Simulation summary

Compound & Symmetry & Method & Result \\
\hline
CsNpF8 & P4/nmm, no. 129 & r²SCAN with spin–orbit coupling & magnitude of the valence-band spin splitting 0.00 meV; α (VB spin splitting) 0.00 eV Å; energy separation of the spin-split conduction bands 0.00 meV; spin-splitting parameter α of the conduction band 0.00 eV Å \\
Ti2Mn2Sn & Cmmm & DFT (r2SCAN) & partial DOS of Ti 3d states at E_F per eV and Ti atom 0.92; partial DOS of Mn 3d states at E_F per eV and Mn atom 0.55; partial DOS of Sn 5s states at E_F per eV and Sn atom 0.066; partial DOS of Sn 5p states at E_F per eV and Sn atom 0.27 \\
Sb3Se4 & R-3m, no. 166 & r²SCAN+rVV10 & V/N 27.1 Å3/atom \\
W2Ru3Os3 & Pm, no. 6 & DFT (r2SCAN) & wavelength of the reflectance dip 630 nm; reflectivity at the dip 54 % \\
Pd8AlSi2 & C2/m, no. 12 & DFT (r2SCAN) & ρλ along the worst axis 15.2 ×10⁻¹⁶ Ω m² \\
C24H24B2O6 & P-1, no. 2 & r²SCAN+rVV10 & valence-band separation E_v1 − E_v2 0.64 eV \\
MgRuGe4 & I4/mcm, no. 140 & DFT (r2SCAN) & Ge–Ge nearest-neighbor distance 2.56 Å; distance between the nearest ruthenium and germanium atoms 2.63 Å; distance between the nearest magnesium and ruthenium atoms 2.64 Å \\
Sc2Ni2Rh4P & I4/mmm, no. 139 & DFT (r2SCAN) & distance between the nearest nickel and phosphorus atoms 2.09 Å; distance between the nearest rhodium and phosphorus atoms 2.19 Å; distance between the nearest scandium and rhodium atoms 2.82 Å \\
Rb3MnBr5 & I4/mcm, no. 140 & r²SCAN+U+rVV10 & distance between the nearest manganese and bromine atoms 2.49 Å; distance between the nearest rubidium and bromine atoms 3.35 Å \\
Sr2CeTa2N6 & I4/mmm, no. 139 & DFT (r2SCAN) & electron DOS mass m_de 8.1 mₑ; effective conduction band density of states (300 K) 5.8e+20 per cm³; gap to the next-higher conduction band 0.18 eV; hole effective mass 1.1 mₑ; m_h* (DOS) 3.8 mₑ; effective DOS N_v (T = 300 K) 1.8e+20 per cm³ \\
Ta2NiPd6 & P42/mnm, no. 136 & DFT (r2SCAN) & ⟨ε_2^inter⟩ (800–2500 nm) 39 \\
Rb3TaCl2F6 & C2/m, no. 12 & hybrid DFT (HSE06) & calculated bandgap energy 4.96 eV \\